Simulation summary

## amorphous Ga-Zn oxide (Ga:Zn = 5:1), Ga atom (bonded to 4 O and 1 H; to 4 O without the defect; 1.79 Å from the defect) at an O vacancy holding one H (charge -1; as H on metal; the missing O was bonded to 2 Ga and 1 Zn; nearest metals Ga at 1.6 Å, Ga at 1.6 Å, Zn at 2.3 Å, Ga at 2.9 Å and Ga at 3.1 Å)
LAK on r²SCAN geometries results
remark: such values missed their lab check; a learned potential made the glass; metals trap two of the electrons
⁷¹Ga quadrupole coupling C_Q (eQV_zz/h): -17.5 MHz